Computed values

near-interface Ga vacancy, SiO<sub>2</sub> on (1-100) GaN, 1.5-Å depth into GaN relative to interface 2, bonded to 4 N atoms / HSE06 hybrid DFT (remark: one site in one model; the defect moves or rebonds away from this site; this method missed its lab check) / Fermi level above the amorphous SiO<sub>2</sub> VBM at which charge states +1 and 0 have equal formation energy: 2.17 eV / depth of the (+1/0) defect level below the conduction band edge of amorphous SiO<sub>2</sub>: 5.31 eV